Simulation summary

Formula & Case & Method & Remark & E$_{final}$ − [E(isolated neutral passivated site) + E(H$_{2}$, gas)] [eV] \\
\hline
threefold-coordinated Ga with a dangling bond, bonded to two As and one O, near the interface of Al$_{2}$O$_{3}$ on the Ga-terminated GaAs(001) surface & 0.8 Å into the GaAs from interface 1, the upper cation-terminated (001) face of GaAs against Al2O3, total charge 0, reaction: Ga-H + H′2 → Ga-H′ + HH′ & r²SCAN+rVV10 & one path at one site in one model; not checked against measurements & 0.56 \\